First-principles data

Calculations on interstitial Pd in MgZnO2 (space group Pmc21) (an ordered alloy) with DFT (r2SCAN) (remark: this charge state isn't settled) yield a net atomic charge of Pd from Bader analysis, defect charge state +2 of 0.80 e.
With r2SCAN+rVV10, we obtain for interstitial Pd in wurtzite CdS (space group P63mc) a net atomic charge of Pd from Bader analysis, defect charge state +2 of 0.52 e, a net atomic charge of Pd from Bader analysis, defect charge state +1 of 0.12 e and a net atomic charge of Pd from Bader analysis, defect charge state 0 of -0.11 e.
Calculations on Pd_{i} in tellurantimony (diantimony tritelluride) with r2SCAN+rVV10 yield a net atomic charge of Pd from Bader analysis, defect charge state 0 of -0.13 e.
With r2SCAN+rVV10, we obtain for interstitial Pd in gamma-InSe (space group R3m) a net atomic charge of Pd from Bader analysis, defect charge state +1 of -0.40 e and a net atomic charge of Pd from Bader analysis, defect charge state 0 of -0.46 e.